DFT results

Task: estimate the r²SCAN result for a (0 1 0)-oriented FrAsH surface (space group C2/m, #12) (11.5 Å film).
Answer: ionization energy 2.0 eV

Q: What does HISS give for a (11-20)-oriented Sr<sub>2</sub>P surface (space group R-3m, #166) (8.9 Å film)?
A: The ionization energy is 2.5 eV.

Q: What does HSE06 give for the (11-20) surface of TiMo2SiC4 (space group P3m1) (8.3 Å film) (remark: doubtful: this k-mesh is coarse for a metal)?
A: The ionization energy is 4.4 eV.

Task: estimate the WC result for a (001) film of Pb3S2Br2 (about 8 Å thick (on the ordered crystal's own axes), with Cl for the outermost Br).
Answer: ionization energy 5.3 eV

Q: What does PBEsol give for a (11-20)-oriented OsFrF<sub>6</sub> surface (space group R-3, #148) (8.1 Å film)?
A: The ionization energy is 6.7 eV.

Q: What does PBEsol give for the (001) surface of Ge2Si (space group C2) (12.1 Å film, hydrogen-capped)?
A: The ionization energy is 5.1 eV.

Q: What does HISS give for a (1 0 0)-oriented AlNaSe<sub>2</sub> surface (space group I4/mcm, #140) (7.5 Å film)?
A: The ionization energy is 7.2 eV.

Task: estimate the SG4 result for the (110) surface of Ag2BiSbSe4 (space group Imma) (14.3 Å film).
Answer: ionization energy 4.2 eV

Task: estimate the r²SCAN result for a (1 1 0)-oriented Cu<sub>2</sub>MgSiS<sub>2</sub>Se<sub>2</sub> surface (space group Fmm2, #42) (8.3 Å film).
Answer: ionization energy 5.4 eV

Task: estimate the r²SCAN result for a (0 1 0)-oriented EuI<sub>2</sub> surface (space group P2<sub>1</sub>/c, #14) (8.1 Å film).
Answer: ionization energy 2.9 eV

Task: estimate the r²SCAN+rVV10 result for a nanosheet of YHBrI (space group P6<sub>3</sub>mc, #186) (3 layers) (remark: doubtful).
Answer: ionization energy 6.0 eV

Task: estimate the HSEsol result for a (0 1 0)-oriented InSc<sub>2</sub>N<sub>3</sub> surface (space group Pmmn, #59) (4.5 Å film).
Answer: ionization energy 4.3 eV